{"compound": "gas-phase dissociative electron attachment e⁻ + Nb(O)Me2 → NbMe2⁻ + O", "method": "ωB97M-V//ωB97X-D3(BJ)", "remark": "not checked against measurements; a ground state's spin is unsure", "Eth (thermochemical, 0 K) [eV]": 7.08}
{"compound": "bare TiN(100)", "system": "benzoic acid adsorbed, 1.16 nm² cell, gas at 10 Pa", "method": "transition-state theory on r2SCAN+rVV10", "remark": "not checked against measurements", "log10 of the equilibrium site occupancy (fraction of sites) by the intact molecule at 250 °C, neglecting reactions": 0.0}
{"compound": "pristine ruthenium (0001) substrate", "system": "C atom (in C13H17HfO; bonded to H, 2 C and Hf; one of 6 alike) of reacted Hf(MeCp)2Me(OMe) (split into C13H17HfO (on Ru) and CH3 (on Ru)), θ = 0.63 nm⁻²", "method": "PBEsol ΔSCF on r2SCAN+rVV10 geometries", "remark": "its lab check passed, but had no case like this; other products may be lower; a charge-transfer final state, so the main line may lie higher", "C 1s core-level binding energy relative to EF (calibrated against one experimental peak) [eV]": 284.68}
{"compound": "YRu2Si2", "space_group": "I4/mmm", "method": "TASK", "remark": "not checked against measurements", "product of bulk resistivity and electron mean free path for current along a, with constant mean free path [×10⁻¹⁶ Ω m²]": 16.1, "(ρ₀λ)_c, constant mean free path [×10⁻¹⁶ Ω m²]": 10.2, "direction-averaged ρ₀λ product (constant mean free path approximation) [×10⁻¹⁶ Ω m²]": 13.5}
{"compound": "reactant-side complex (gas-phase ligand exchange, MoF6 + Al(CH3)2Cl → MoClF5 + Al(CH3)2F)", "system": "spin-zero state", "method": "ωB97X-D3(BJ)", "scissile Mo–F bond distance [Å]": 1.88, "Mayer bond index of the Mo-F bond that the reaction cleaves": 0.68, "scissile Al–Cl bond distance [Å]": 2.14, "Mayer bond index of the Al-Cl bond that the reaction cleaves": 1.06, "d(Mo–Cl) for the bond formed by the reaction [Å]": 3.99, "Mayer bond order for the molybdenum–chlorine bond established in the course of the reaction": 0.03}
{"compound": "a-InGaZnO4 (low density, 5.53 g/cc)", "system": "Ga atom (bonded to 4 O; 3.51 Å from the defect) at interstitial H (charge -1; as H on metal; nearest metals Zn at 1.6 Å, Ga at 2.0 Å, Zn at 3.0 Å, Zn at 3.1 Å and In at 3.2 Å)", "method": "LAK on r2SCAN geometries", "remark": "such values missed their lab check; a learned potential made the glass; usually not the lowest form at this charge", "⁷¹Ga QCC (C_Q) [MHz]": -15.7}
{"compound": "interstitial O in a non-crystalline In-Ga-Zn mixed oxide (In:Ga:Zn = 1:2:1 by moles of metal)", "system": "site of a peroxide dumbbell at defect charge 0, one O lying 1.87 Å from Ga and 2.22 Å from Zn, its partner 1.96 Å from Zn and 2.15 Å from In", "method": "HSE", "remark": "a learned potential made the glass; not checked against measurements, and a related check on crystals missed; a single hole may be bound too weakly; one site in one model", "effective two-electron correlation energy (U_eff) [eV]": -1.30}
{"compound": "the reaction CHCHC* → CHC* + CH* on Si-terminated TaSi2(10-12)", "method": "rev-vdW-DF2", "remark": "a much lower path may exist", "dTS(C–C) of the breaking bond [Å]": 2.25, "imaginary frequency of the transition state (magnitude, rigid slab) [1/cm]": 298, "net charge on the adsorbate at the saddle point (Bader partitioning) [e]": -3.12, "ΔZPE‡ (forward) [eV]": -0.11}
{"compound": "amorphous SiO2 with 4.1 OH/nm²", "system": "reaction O-H* + MoOF4 → O-MoOF3* + HF at a full inhibitor layer of acetic acid (bound by AcOH + OH* → C2H3O2* + H2O; 3.4 per nm²), less one molecule per cell,, slab cell with a surface area of 1.45 nm²", "method": "HSE06-D3(BJ)//r2SCAN+rVV10", "remark": "not checked against measurements; one patch of a glass that a learned potential made; the slab has a lower form", "ETS − E(separated reactants) [eV]": 0.07, "activation barrier from the adsorbed state [eV]": 1.06, "transition-state energy difference between the inhibited and uninhibited surfaces (inhibited − uninhibited, each at its best site) [eV]": 0.58, "ΔE, separated reactants → adsorbed products [eV]": -0.82, "reaction energy to the fully separated products, referenced to the separated reactants [eV]": -0.18}
{"compound": "wurtzite ZnO containing 41.7 at.% beryllium relative to total cations", "system": "zero stress, single Zn28Be20O48 SQS, monodomain state", "method": "DFT-LDA", "remark": "the same calculation in r2SCAN+rVV10 missed its lab check", "piezoelectric strain coefficient d33 [pm/V]": 5.6, "piezoelectric strain coefficient d31 [pm/V]": -3.0, "piezoelectric strain coefficient d15 [pm/V]": -6.4, "clamped-film piezoelectric coefficient d33,f along c [pm/V]": 3.09}
{"compound": "freestanding HfO2 thin film with (111) surfaces and 5 cation layers derived from the cubic P-43m structure", "system": "HF coverage of 1 per 44 Å² on each side", "method": "r2SCAN+rVV10", "remark": "not checked against measurements; the film left that phase as it relaxed, and what it became depends on the search; the bare film was held to its symmetry", "[E(slab + n HF) − E(bare slab) − n E(HF)]/n [eV]": -2.570}
{"compound": "F-substituted Si(100)-(2×1):OH,H (3.4 F/nm² replacing OH, originally one OH and one H per dimer with every OH on the same side of the row)", "system": "recoil ejection of F from the surface, topmost F, bonded to 1 surface Si atom, initial velocity along the outward normal, 1.18 nm² supercell, T = 0 K", "method": "r2SCAN molecular dynamics", "remark": "this method missed its lab check on differences between elements' cohesive energies", "threshold energy for recoil ejection [eV]": 6.70, "ratio of threshold recoil energy to frozen-atom removal energy": 1.16}
{"compound": "amorphous Ga-Zn oxide (Ga:Zn = 1:1)", "system": "10 O atoms (those within 4 Å of the defect) at an O vacancy (charge +2; the missing O was bonded to 2 Ga and 2 Zn; nearest metals Ga at 1.8 Å, Ga at 2.4 Å, Zn at 2.5 Å, Zn at 2.8 Å and Zn at 2.8 Å)", "method": "r²SCAN", "remark": "not checked against measurements; a learned potential made the glass; includes a lasting rearrangement of the glass; without the cell's charged background, about 0.2 eV higher per unit of positive charge", "mean O 1s binding energy shift in the initial-state approximation, relative to the same atoms without the defect [eV]": 0.22}
{"compound": "cyclo[CCCH2CHCHCCHCH]* → cyclo[CCCHCHCCHCHCH]* + H* on Rh(111)", "method": "optB88-vdW//rev-vdW-DF2", "remark": "the same calculation in rev-vdW-DF2 missed its lab check", "energy barrier for the surface reaction from the adsorbed initial state [eV]": 0.76}
{"compound": "the gas-phase dissociative electron attachment e⁻ + PEt2 → PEt + C2H5⁻", "method": "ωB97M-V//ωB97X-D3(BJ)", "remark": "not checked against measurements", "Eth (thermochemical, 0 K) [eV]": 3.09}
{"compound": "dissociative electron ionisation of an isolated P(O)H2 molecule into PH2⁺, atomic oxygen and 2 outgoing electrons", "method": "r2SCAN-D4//ωB97X-D3(BJ)", "remark": "not checked against measurements", "Eth (thermochemical, 0 K) [eV]": 14.92}
{"compound": "VN", "space_group": "P-6m2", "system": "Ru migration by the vacancy mechanism, on V's site, paired with a vacancy of V", "method": "HSE06 on r2SCAN geometries", "remark": "not checked against measurements; a hybrid on so coarse a k-mesh is unreliable in a metal; activation energies built on it missed their lab check", "energy barrier for migration parallel to [001] [eV]": 2.97}
{"compound": "gas-phase dissociative electron attachment e⁻ + AlBr3(OMe2) → AlBr2(OMe2)⁻ + Br", "method": "CCSD(T)//ωB97X-D3(BJ)", "remark": "not checked against measurements", "Eth (thermochemical, 0 K) [eV]": 2.91}
{"compound": "AbbA CaB-stacked parallel ZrSe2-on-GaSe heterobilayer", "system": "bottom-up stacking notation, uppercase anions, strained into a commensurate 1×1 cell", "method": "rev-vdW-DF2", "remark": "not checked against measurements", "calculated band gap [eV]": 0.42}
{"compound": "monolayer h-BN", "system": "reaction HfCl4 → HfCl3* + Cl* (dissociative adsorption), lateral cell size 1.35 nm²", "method": "transition-state theory on r2SCAN+rVV10", "remark": "this method missed its lab check on barriers; the saddle may be that of another motion", "log_10 k(300 °C) for barrier crossing by the adsorbed reactant (k in s⁻¹)": -12.3, "log_10 k(400 °C) for barrier crossing by the adsorbed reactant (k in s⁻¹)": -8.8}
{"compound": "Zn(SiH3)2⁺ → SiH3⁺ + Zn(SiH3) (gas phase)", "method": "ωB97M-V//ωB97X-D3(BJ)", "remark": "not checked against measurements", "D(0 K) [eV]": 2.54}
{"compound": "the gas-phase dissociative electron attachment e⁻ + NH2OH → HONH + H⁻", "system": "parent molecule: hydroxylamine", "method": "CCSD(T)//ωB97X-D3(BJ)", "remark": "not checked against measurements", "Eth (thermochemical, 0 K) [eV]": 2.86}
{"compound": "beta-Si3N4", "system": "Ti substituting for Si next to a H interstitial (Ti_{Si}–H_{i}), charge 0, Cs symmetry, local vibrational mode: the 3rd highest of 3, mostly of atoms other than the defect's H, in a phonon gap", "method": "r²SCAN", "remark": "its lab check passed, but had no case like this", "harmonic ¹⁴N → ¹⁵N isotope shift for an N atom 1.03 Å from the defect H atom [1/cm]": -13.2}
{"compound": "gas-phase abstraction NbH3Cp2 + OH → NbH2Cp2 + H2O", "method": "ωB97M-V//ωB97X-D3(BJ)", "remark": "this method missed its lab check on transition metals' reaction enthalpies", "ΔHr(T = 298 K) [kJ mol⁻¹]": -240.8, "Gibbs free energy change for the reaction at 100 °C and 1 bar [kJ mol⁻¹]": -246.0, "Gibbs free energy change for the reaction at 200 °C and 1 bar [kJ mol⁻¹]": -247.1, "Gibbs free energy change for the reaction at 300 °C and 1 bar [kJ mol⁻¹]": -248.2, "Gibbs free energy change for the reaction at 400 °C and 1 bar [kJ mol⁻¹]": -249.2}